Within r²SCAN+rVV10, Fe3Te2 in Ibam is found to have a computed energy gap of 0.00 eV.
Cs3RbAu4 in Pmmm was studied in DFT-HSE06, where its computed energy gap equals 0.83 eV.
Within DFT-HSE06, BiCu2Se3 in Cc, #9 is found to have a computed energy gap of 0.00 eV.
Within DFT-r2SCAN, Sr2NpPuO6 in P2_1/c, #14 is found to have a computed energy gap of 0.58 eV.
Within DFT-r2SCAN, Sc3Co2Ni7 in R-3m, #166 is found to have a computed energy gap of 0.00 eV.
Within DFT-HSE06, C18H17BrO2S in P-1, #2 is found to have a computed energy gap of 4.55 eV.
Cs3Mn3V4O16 in P-1 was studied in r²SCAN+U, where its computed energy gap equals 1.06 eV.
Within DFT-HSE06, Fe2CoPt4Cu in P4mm, #99 is found to have a computed energy gap of 0.00 eV.